Formula & Case & Theory & Remark & Atomic binding energy to the surface, referenced to the atom in vacuum (positive if bound) [eV] \\
\hline
single Re adatom on H-terminated Si(111) (one H per surface Si atom) & incl. any reaction with the surface & rev-vdW-DF2 & the same calculation in r2SCAN+rVV10 missed its lab check; it reacts with the surface, and a lower structure may well be missing & 4.63 \\